Simulation summary

formula  system  method  remark  result
a-GeS2  reaction Ge-S + NH3 → Ge-NH2 + H-S of one molecule with one Ge-S bond, mean over 3 typical bonds  PBE0-D3(BJ) on r²SCAN+rVV10 geometries  the same calculation in r2SCAN+rVV10 missed its lab check on reaction energies; a learned potential made the glass  E(product) − E(empty glass) − E(free molecule) 0.60 eV
scission of surface-bound Ir(CH2CHCH2)3 into surface-bound Ir(CH2CHCH2)2 and CH2CHCH2 on Ir(111) predosed with O to 5.0 atoms/nm²  1.61 nm² cell  optB88-vdW//rev-vdW-DF2  the same calculation in rev-vdW-DF2 missed its lab check on clean surfaces' barriers; DFT didn't follow the whole path  activation barrier relative to the adsorbed reactant 0.20 eV
aqueous cleavage of the Si-N bond of SiCl(OH)2-NHSiH3 (a cluster model of nitride with leftover Cl) by two HF  3 further explicit waters, etchant at 1 mol/L, its parts already together, associative path  ωB97M-V/SMD//B3LYP-D4  this method missed its lab check  ΔE_el(separated reactants → product complex) -148.4 kJ/mol
the transition state of the gas-phase ligand exchange SnCl2 + SiH2Cl2 → SnHCl + SiHCl3  singlet path  ωB97X-D3(BJ)  -  abs(ν_imag) 62 cm^-1; length of the extra tin-silicon bond connecting the two reaction partners 3.17 Å; Mayer bond order of the additional Sn–Si bond between the two reactants 0.17; overall charge on the first reactant's atoms by Hirshfeld (stockholder) partitioning 0.13 e